Simulation summary

Formula, Theory, Remark, Result
Au(110)/P₂O₅(100) junction, r2SCAN+rVV10, this method failed a lab check: work of separation, work of separation 0.250 J/m²
C2/m CuAl(10-1) on R-3m RbDyO2(10-14), r2SCAN+rVV10 with HSE06 band edges, this method failed a lab check: a barrier's change between two metals on one substrate; 4f levels left out, electron barrier height 1.02 eV; hole barrier height 4.02 eV
"Fm-3m PbTe(111) on R-3m TlSbTe2(0001), fit 2", r2SCAN+rVV10 with HSE06 band edges, -, VBO (PbTe − TlSbTe₂) -0.246 eV; CBO (PbTe − TlSbTe₂) 0.0286 eV
Ag(111)/GeSb₂Te₄(0001) junction, r2SCAN+rVV10, this method failed a lab check: work of separation, work of separation 0.803 J/m²
Pm-3n Nb3Ge(100) on P41212 TeO2(100), r2SCAN+rVV10 with HSE06 band edges, this method failed a lab check: a barrier's change between two metals on one substrate, electron barrier height 1.11 eV; hole barrier height 3.02 eV
LaZn₅(101̄0)/tetragonal BaTiO₃(110) junction, r2SCAN+rVV10, this method failed a lab check: work of separation, work of separation 2.26 J/m²
Pm-3m TmTl(111) on Fddd Ag2SO4(001), r2SCAN+rVV10, -, shortest interfacial contact distance 2.08 angstrom; interfacial dipole -2.59 eV
P42/mnm ZnF2(110) on F-43m CdTe(110), r2SCAN+rVV10, -, work of separation 0.668 J/m²; shortest interfacial contact distance 2.29 angstrom; interfacial dipole 1.01 eV